DFT results

Q: What does DFT-HSE06 give for ScAgZrSe4 (Imma)?
A: The computed widest band gap in the vicinity of the Fermi level is 0.983 eV and the computed highest occupied to lowest unoccupied eigenvalue gap is 0.983 eV.

Task: estimate the DFT-HSE06 result for the (010) surface of copper mercury indium selenide (CuHg2InSe4) (#8) (slab thickness = 8.4 Å).
Answer: IP 5.69 eV

Task: estimate the DFT-PBEsol result for the Zr-Ti-Pt-Ni compound ZrTi5Pt4Ni2 (#6).
Answer: mean density of states in a window of roughly ±0.4 eV centred on EF 0.814 states/eV per atom

Task: estimate the DFT-HSE06 result for the (100) surface of scandium titanium tantalum oxide (ScTiTaO6) (#102) (slab thickness = 7.1 Å).
Answer: computed Eg^dir 4.408 eV

Q: What does PBEsol+DMFT give for a neutral Mn interstitial in ZnMn3O7 (R-3) (44-atom cell) (remark: not the ground state)?
A: The maximum long-time d-shell magnetic moment in the paramagnetic phase is 4.752 μ_B and the max. instantaneous d moment is 4.778 μ_B.

Task: estimate the DFT-HSE06 result for the Mg-Ta-Pd compound Mg2TaPd9 (#123).
Answer: mean density of states in a window of roughly ±0.4 eV centred on EF 0.459 states/eV per atom

Task: estimate the DFT-PBEsol result for a germanium substitutional on aluminum in indium gallium aluminum antimonide (InGa4AlSb6) (#6) (1 in every 4 substituted) (remark: doubtful).
Answer: substitutional energy 0.74 eV

Q: What does DFT-HSE06 give for a platinum substitutional on tantalum in tantalum silicide (Ta2Si) (#140) (1 in every 16 substituted)?
A: The substitutional energy is 0.44 eV.